Calculated properties

| Formula | Space group | Functional | Result | lab value |
|---|---|---|---|---|
| Tb2O2(CO3) | Cmcm | DFT (r2SCAN) | ΔHf -3.1 eV per atom | - |
| HfMgZr | I4mm | DFT (r2SCAN) | Vzz(Mg) -1.67 ×10²¹ V/m²; η of the EFG at Mg 0.00; Mg quadrupolar coupling constant CQ (absolute value) 8.05 MHz; maximum magnesium nuclear quadrupole resonance (NQR) frequency 2.41 MHz; Vzz(Hf) -1.12 ×10²¹ V/m²; η of the EFG at Hf 0.00 | - |
| Ba₂FN | R3m | r²SCAN shifted to the HSE06 gap | refractive index in the long-wavelength limit 2.23; clamped-ion dielectric permittivity ε(∞) 4.96; refractive index at a wavelength of 589 nm 2.41; long-wavelength refractive-index anisotropy 0.041; birefringence at 589 nm 0.041; lowest photon energy with direct absorption coefficient α_dir ≥ 1 μm⁻¹ 2.51 eV | - |
| Cr₂Fe₂Y | I4/mmm | DFT (r2SCAN) | d ln M/d ln V 2.23; K 67.8 GPa | - |
| C₁₆H₁₉N₂Sb | P1̄ | r²SCAN+rVV10 | computed smallest direct band-gap energy Eg,dir 2.37 eV; bandgap calculated with spin–orbit coupling (SOC) 2.33 eV | - |
| Ba3ZnRu2O9 | P-3m1 | DFT (r2SCAN) | E_hull 10 meV/atom; cohesive energy of the solid 5.17 eV per atom; density 6.97 g cm⁻³ | - |
| F₃K₂MnO₄S | P2₁/c | r²SCAN+U | E_hull 0.0 meV/atom; density 2.88 g cm⁻³ | F3K2MnO4S (Pbcn): density 2.87 g/cm³ (single crystal, X-ray density) |
| Bi₂Nb₃Se₆ | P6₃/mcm | r²SCAN+rVV10 | mean Bader basin volume V_Bader of Bi 38.8 Å³; mean Bader basin volume V_Bader of Nb 14.0 Å³; mean Bader basin volume V_Bader of Se 26.4 Å³ | - |
| AuBaMg₃ | Pm3̄m | DFT (r2SCAN) | computed energy band gap 0.0 eV | - |
| AuClCs₂ | Cmcm | r²SCAN+rVV10 shifted to the HSE06 gap | refractive index in the long-wavelength limit 2.22; clamped-ion dielectric permittivity ε(∞) 4.93; refractive index at a wavelength of 589 nm 2.32; long-wavelength refractive-index anisotropy 0.449; birefringence at 589 nm 0.364; lowest photon energy with direct absorption coefficient α_dir ≥ 1 μm⁻¹ 1.54 eV | - |
| BaF₆IrNa | P312 | r²SCAN shifted to the HSE06 gap+SOC | refractive index in the long-wavelength limit 1.51; clamped-ion dielectric permittivity ε(∞) 2.27; refractive index at a wavelength of 589 nm 1.52; long-wavelength refractive-index anisotropy 0.005; birefringence at 589 nm 0.005; Abbe number Vd 70 | - |
| Ba₅Cr₅O₁₄ | C2/m | hybrid DFT (HSE06) | computed smallest direct band-gap energy Eg,dir 1.89 eV | - |